compound, symmetry, system, functional, bulk modulus [GPa]
Ba(BF4)2, C2/m, -, r²SCAN+rVV10, 47
Li2NdTl, Fm-3m, -, DFT-r2SCAN, 44
BaTaO2(OH)3, P1, -, r²SCAN+rVV10, 74
CoSiP, #31, nonmagnetic calculation, DFT-r2SCAN, 171